formula, case, method, remark, shift in adsorption energy vs. the clean surface (positive if weaker) [eV]
adsorbed MoO2Br2 on Si-terminated Mo3Si(110) carrying 7.4 pre-adsorbed Br per nm², 1.35 nm² cell, r²SCAN+rVV10//rev-vdW-DF2, the same calculation in rev-vdW-DF2 missed its lab check on clean surfaces; it may split as it lands; it binds differently on the clean surface, 3.18
HCOO adsorbed on the (321) face of molybdenum already covered with 2.4 cyclopentadienyl ligands per square nanometer, 1.67 nm² cell, RPBE//rev-vdW-DF2, the same calculation in rev-vdW-DF2 missed its lab check on clean surfaces; the layer has a lower arrangement that the search missed; the clean surface's cell may differ in width, 0.61
atomic I adsorbed on Co/Si-terminated CoSi(100) precovered with 0.6 iPr-dad per nm², "1.56 nm² cell, iPr-dad: 1,4-diisopropyl-1,4-diazabutadiene", rev-vdW-DF2, this method missed its lab check on clean surfaces; the clean surface's cell may differ in width, -0.19
HCO adsorbed on Ru(0001) precovered with 1.3 cod per nm², "1.59 nm² cell, cod: 1,5-cyclooctadiene", r²SCAN+rVV10//rev-vdW-DF2, the same calculation in rev-vdW-DF2 missed its lab check on clean surfaces; an adsorbed state may be short-lived; the clean surface's cell may differ in width, 0.03
Ir(hfac)(CO)2 adsorbed on Ir(211) precovered with 7.7 O per nm², "1.82 nm² cell, hfac: hexafluoroacetylacetonate", RPBE//rev-vdW-DF2, the same calculation in rev-vdW-DF2 missed its lab check on clean surfaces; an adsorbed state may be short-lived; it binds differently on the clean surface, 2.65
Al(CH3CH(CH2)CH3)3 adsorbed on Al-terminated RuAl(100) precovered with 1.9 tmm per nm², "1.61 nm² cell, tmm: trimethylenemethane", r²SCAN+rVV10//rev-vdW-DF2, the same calculation in rev-vdW-DF2 missed its lab check on clean surfaces; it binds differently on the clean surface, 0.87
"AlCl3 on iodine-covered, Al-terminated θ-CuAl2(001) (I coverage 6.8 nm⁻²)", 1.46 nm² cell, RPBE//rev-vdW-DF2, the same calculation in rev-vdW-DF2 missed its lab check on clean surfaces; the surface itself rearranges; it binds differently on the clean surface, 1.08
SiH3N(CH3)2_ad on the Si termination of tetragonal WSi2(112) already bearing W adatoms at an areal density of 18.5 nm⁻², 1.24 nm² cell, r²SCAN+rVV10//rev-vdW-DF2, the same calculation in rev-vdW-DF2 missed its lab check on clean surfaces; a pose with a barely broken bond is lower; an adsorbed state may be short-lived; it may split as it lands; the layer is metastable; it binds differently on the clean surface, -3.03
(CH3)2NNH2 on rhodium(111) with a Me-amd precoverage of 2.5 per nm², "1.57 nm² cell, Me-amd: N,N'-dimethylacetamidinate", optB88-vdW//rev-vdW-DF2, the same calculation in rev-vdW-DF2 missed its lab check on clean surfaces; the clean surface's cell may differ in width, 0.61
SiH3SiH2 adsorbed on Ni/Si-terminated NiSi(111) precovered with 1.9 (EtCp) per nm², 1.54 nm² cell, rev-vdW-DF2, this method missed its lab check on clean surfaces; the clean surface's cell may differ in width, -0.04